First-principles data

When α-SnS [Pnma] (-2.25% uniaxial strain along [010], other dimensions held) is calculated with PET-MAD-S 1.6 (machine-learned potential) (remark: without LO-TO splitting), the top zone-centre optical mode is 277 cm⁻¹.
We ran DFT-PBEsol on SrBaCu₂As₂ [P3̄m1] (remark: without LO-TO splitting) and found that its top zone-centre optical mode is 197 cm⁻¹.
When PbCdZn₆Se₈ [P4̄2m] is calculated with DFT-PBEsol (remark: without LO-TO splitting), the top zone-centre optical mode is 219 cm⁻¹.
When SrTa2O6 [P-31m] is calculated with DFT-r2SCAN, the lattice constant a is 5.314 Å, the cell length c is 5.305 Å, the theoretical density is 6.981 g/cc, the nearest-neighbor distance averaged over all atoms is 2.051 Å and the mean interatomic distance between oxygen and its 2 nearest neighbouring atoms is 1.988 Å.
When AgZn₂AlS₄ [I4̄2m] is calculated with LMBJ, the electron effective mass m* is 0.28 mₑ.
We ran DFT-r2SCAN on AgGa₄AlS₈ [P4̄2m] (on the lattice of AgGa4AlSe8) (remark: without LO-TO splitting) and found that its top zone-centre optical mode is 420 cm⁻¹.
We ran DFT (LDA) on InGaS2 [Pmn21] (-2.4% uniaxial strain along [010], other dimensions held) and found that its theoretical lowest direct band-gap energy E_dir is 1.734 eV.
When Mg₃Nb₂O₈ [R3̄m] is calculated with PET-OMAD-S+D3(BJ) (machine-learned potential) (remark: without LO-TO splitting), the top zone-centre optical mode is 864 cm⁻¹.
We ran DFT-PBEsol on Hg4SSe3 [Pmmm] and found that its theoretical density is 10.03 g/cc, its nearest-neighbor distance averaged over all atoms is 2.774 Å, its lattice constant a is 3.949 Å, its lattice parameter b is 5.683 Å, its cell length c is 7.901 Å and its average distance from the Hg site to its 6 nearest neighbors is 2.809 Å.
When Mn₆InGaC₂ [Fm3̄m] (-1% uniaxial strain along [001]) is calculated with AM05, the density of states within about 0.2 eV of the Fermi energy is 1.257 states/eV per atom, the spin polarisation of the electronic states near the Fermi level is -18.30 % and the maximum local spin moment is 2.554 μ_B.
We ran r2SCAN+SOC on ordered Pt₅Si₀.₅Ge₀.₅ [P1̄] (remark: doubtful: the cells may differ in a second way, such as a distortion that only some of them made, so their differences needn't come from the stated change) and found that its density of states within about 0.4 eV of the Fermi energy is 0.741 states/eV per atom.
We ran DFT-HSE06 on SrBi2S4 [Cmcm] and found that its atomic volume is 26.2 Å³ per atom.